Computed values

Within DD-PBE0 on HSE06 geometries, Cu_{Zn}-Mg_{Zn} in wurtzite zinc oxide (space group P63mc, hexagonal) (charge +1, spin 1, about C1 symmetry, nucleus: Zn with 4 O at 1.95 to 2.04 Å, 3.31 Å from the atom with the most spin) (remark: the isotropic part lacks core polarization) is found to have an isotropic hyperfine coupling constant of ⁶⁷Zn of -3.78 MHz and an axial component (A∥ − A_iso)/2 of the ⁶⁷Zn hyperfine tensor of -0.40 MHz.